Li$_2$HgPbTe$_4$ [I-42m, No. 121] by HSE06 → theoretical electronic band gap 0.6 eV
BaSnSeO$_6$ [P312, No. 149] by PBEsol → theoretical electronic band gap 2.4 eV
In$_2$Te$_5$ [I4/m, No. 87] by PBE0-1/3 → theoretical electronic band gap 2.7 eV
NbRu$_4$Zn$_2$Ge [P4/mmm, No. 123] by HSEsol → theoretical electronic band gap 0.0 eV
KRb2Ag3Sb2 [R-3m] by r²SCAN+D3(BJ) → theoretical electronic band gap 1.5 eV
ordered CdSnP$_{1.5}$Sb$_{0.5}$ [C2, No. 5] by HSE06 → theoretical electronic band gap 0.8 eV
CuAl [Pnma, No. 62], on the lattice of AuAl by HSE06 → theoretical electronic band gap 0.0 eV; vs observed: unstrained CuAl (C2/m): band gap = 0 eV (metallic, no gap)
Mg$_3$Cu$_2$In [P4/mmm, No. 123] by TM → theoretical electronic band gap 0.0 eV
ordered CsK$_{1.5}$Na$_{0.5}$H$_2$Br [Amm2, No. 38] by DSH → theoretical electronic band gap 5.4 eV
SrZn$_2$InSi [I4mm, No. 107] by HSE06 → theoretical electronic band gap 0.0 eV
tetragonal SrHfO3 [I4/mcm], +1% biaxial strain in the (001) plane by DD-RSH-CAM → theoretical electronic band gap 6.9 eV; vs observed: unstrained SrHfO3 (cubic perovskite, Pm-3m): band gap = 6.1 eV
ordered Mg$_{0.2}$Cd$_{0.8}$Se [I-4m2, No. 119] by N12-SX → theoretical electronic band gap 1.9 eV
Tl3NbO4 [Imm2], at 2 GPa by GAM → theoretical electronic band gap 2.3 eV
CdSn2ZnTe4 [C2/m] by OFR2 → theoretical electronic band gap 0.0 eV
Ti$_2$Pt$_2$GaSb [I-42d, No. 122] by DD-RSH-CAM → theoretical electronic band gap 1.2 eV
Al4PAsSb2 [Pmm2] by HSEsol → theoretical electronic band gap 1.5 eV
FePt [P4/nmm, No. 129] by PBEsol+DMFT → theoretical electronic band gap 0.0 eV; vs observed: FePt (P4/mmm): band gap = 0 eV (metallic, no gap)
Ta2GaB [R3m] by r²SCAN+rVV10 → theoretical electronic band gap 0.0 eV
Pt$_2$CuZn [I4/mmm, No. 139] by WC → theoretical electronic band gap 0.0 eV
Ti2FeIr2PdAl2 [P-4m2] by AM05 → theoretical electronic band gap 0.0 eV
Si$_4$C$_3$Ge [Pmm2, No. 25], at 3 GPa by r2SCAN → theoretical electronic band gap 0.0 eV
La2PdCuGe2 [P-6m2], +0.8% uniaxial strain along [1-100] by HISS → theoretical electronic band gap 0.0 eV
SnHg2TeSSe [P21] by LDA → theoretical electronic band gap 0.8 eV
ordered HgTeSe$_{1.5}$S$_{0.5}$ [Cm, No. 8], +1.5% biaxial strain in the (001) plane by HSE06+D3(BJ) → theoretical electronic band gap 0.8 eV